Calculated properties

At the LAK on r2SCAN geometries level, α-Ga2O3 (R-3c) with Al on 6.25% of the Ga sites (2.6×10²¹ cm⁻³) (periodic array of neutral dopants, at the undoped r2SCAN lattice, no spin-orbit coupling) (remark: not checked against measurements) shows a no. of free carriers per dopant (host conduction or valence band) of 0.00.
According to PBE0-D3(BJ), the gas-phase reaction Zr(OtBu)4 + H2S → Zr(OtBu)3(SH) + tBuOH (remark: not checked against measurements) has a ΔrS(298 K, 1 bar) of 16 J/(mol K).
At the RPBE at r2SCAN's lattice level, the (Vac_As + Be_Al) complex in cubic aluminum arsenide (charge +2, C3v symmetry, local vibrational mode: the 2nd highest of 2 found about its light atoms, in a phonon gap) (remark: its lab check passed, but had no case like this) shows a harmonic frequency calculated in the 64-atom host supercell with one k-point of 290 1/cm.
At the r2SCAN+rVV10 level, reconstructed clean C54-TiSi₂(001) after adsorption of 5.1 O per nm² (1.57 nm² surface cell) (remark: a rebuilt layer, which a real surface needn't reach) shows a work function Φ of 4.65 eV and a work function shift with respect to the unmodified surface of 0.15 eV.
According to HSE06 on r2SCAN+rVV10 geometries, monolayer H-WTe₂ on a polar CuInP₂S₆ monolayer (√3×√3 on 1×1 cells, rotated by 30°, the polar layer strained to fit, the polar layer's dipole towards H-WTe2, which lies on its side with the Cu) (remark: not checked against measurements) has a valence band offset (H-WTe2's edge minus the polar layer's) of 1.476 eV, a valence band edge of H-WTe2 relative to the vacuum below the polar layer of -5.642 eV, a conduction band offset (H-WTe2's edge minus the polar layer's) of 0.081 eV and a conduction band edge of H-WTe2 relative to the vacuum below the polar layer of -4.145 eV.
According to PBEsol, polar orthorhombic (Pca21) Hf0.5Zr0.5O2 with Sr on 3.12% of the cation sites and compensating vacancies on 1.56% of the O sites (clamped to the polar phase's (001) plane at +2% biaxial strain, in its own lowest orientation, one quasi-random Zr16Hf15SrO63 cell) (remark: not checked against measurements) has a film energy relative to the polar orthorhombic phase (Pca2_1) film of -14.1 meV per formula unit.
At the r2SCAN on HSE06 geometries level, the (Vac_Mg + Al_Mg) complex in magnesium oxide (No. 225) (charge +1, spin 1, about C2v symmetry, nucleus: Al with 6 O at 1.91 to 2.05 Å, part of the defect, 3.58 Å from the atom with the most spin) (remark: the isotropic part lacks core polarization) shows an isotropic ²⁷Al HFCC of -1.76 MHz and a ²⁷Al dipolar hyperfine coupling b (A_∥ = a_iso + 2b) of 0.18 MHz.
According to r2SCAN+rVV10, an individual copper adatom on a two-monolayer pseudomorphic silver film on Ru(0001) (remark: the adatom is metastable, as it's lower once it enters or rearranges the surface; the added element's arrangement is assumed) has a d_min(adatom–Ag) at the lowest-energy adsorption site of 2.51 Å, an elevation above the unadsorbed surface's outermost atom at the energetically lowest site of 1.98 Å, a q_Bader at the most stable adsorption site of 0.10 e and an absolute value of the Hirshfeld-projected spin moment on the adatom, most stable site of 0.00 μB.